With r²SCAN, we obtain for a (0001)-oriented surface of trigonal InSe3Si [P-31m] an ionization potential of 6.19 eV.